DFT results

We ran HSE06 on W6InSn (#200) and found that its calculated E_g is 0.00 eV.

We ran r2SCAN on Sr2BiI (#74) and found that its ρ_calc is 5.238 g/cm³, its mean nearest-neighbor separation is 3.342 Å, its length of lattice vector a is 9.707 Å, its unit-cell parameter b is 13.85 Å and its unit cell dimension c is 9.641 Å.

When LuWN3 (R3c) is calculated with r2SCAN (remark: doubtful), the hole effective mass (harmonic mean over directions) is 0.968 m0.

When W8SiC3 (R-3m) is calculated with SevenNet-l3i5 (machine-learned potential), the VRH shear modulus G is 57.68 GPa, the E_Hill is 162.3 GPa, the elastic constant C11 is 372.1 GPa, the elastic constant C12 is 262.2 GPa, the elastic constant C13 is 247.4 GPa and the elastic constant C33 is 349.1 GPa.

We ran OFR2 on diiron triselenide (#148) (no spin) (remark: doubtful: it includes the strain energy of another functional's geometry) and found that its ΔE relative to the FM-initialized calculation is 14.85 meV per Fe atom.

When C4Cl6Ge2O4Ru (P21/c) is calculated with optPBE-vdW, the calculated lowest direct bandgap is 3.211 eV.

We ran PET-OMAD-S (machine-learned potential) on Mg2Si3 (#58) and found that its enthalpy of formation is 0.20 eV per atom.

We ran HSE06 on zinc-blende magnesium selenide and found that its calculated E_g is 3.64 eV. Measurements on it find a band gap of 4.05 eV (zinc blende, 300 K).

We ran LDA on ordered Ba0.25Ca0.75O3 (#5) and found that its average electron effective mass is 2.57 m0.

When W3Se2Te4 (#187) (+2% biaxial strain in the (0001) plane, other dimensions held) is calculated with r2SCAN+rVV10, the mean nearest-neighbor separation is 2.678 Å, the distance from selenium to the closest atom in its first coordination shell is 2.588 Å and the first-shell Se bond distance (max.) is 2.588 Å.

When Cu2GaAlO4 (#164) (+1.6% biaxial strain in the (0001) plane) is calculated with PBEsol, the cell volume per atom is 10.7 Å^3/atom.

When CdHfN2 (#141) is calculated with PET-OMat-S (machine-learned potential), the cell volume per atom is 12.9 Å^3/atom.

We ran BEEF-vdW on In3GaAs3P (P4/mmm) and found that its average DOS within approximately ±0.2 eV of the Fermi level is 0.570 states/eV per atom.

When NbCo5PtAl (#38) is calculated with PBEsol, the net spin moment is 0.53 μ_B/atom.

We ran LDA on Cd2Ge3O8 (#12) (remark: doubtful) and found that its hole effective mass (harmonic mean over directions) is 1.855 m0.

We ran r2SCAN on V3NbAl2N2 (P3m1) (-1.5% biaxial strain in the (11-20) plane) and found that its cell volume per atom is 11.9 Å^3/atom.